{"compound": "wurtzite AlN", "space_group": "P63mc", "system": "Be on Al's site next to Y on Al's site, charge 0, spin 1/2, about C1 symmetry", "method": "HSE06", "N↑ − N↓ summed over all Al atoms [electrons]": 0.01, "N↑ − N↓ summed over all Be atoms [electrons]": -0.01, "N↑ − N↓ summed over all N atoms [electrons]": 0.94, "N↑ − N↓ summed over all Y atoms [electrons]": 0.06}
{"compound": "alpha-Al2O3", "space_group": "R-3c, No. 167", "system": "complex formed by substitutional hafnium on the aluminum site and substitutional calcium on the aluminum site, charge +1, spin 1/2, about C1 symmetry", "method": "r²SCAN on HSE06 geometries", "N↑ − N↓ summed over all Al atoms [electrons]": -0.01, "N↑ − N↓ summed over all Ca atoms [electrons]": 0.02, "N↑ − N↓ summed over all Hf atoms [electrons]": 0.00, "N↑ − N↓ summed over all O atoms [electrons]": 1.00}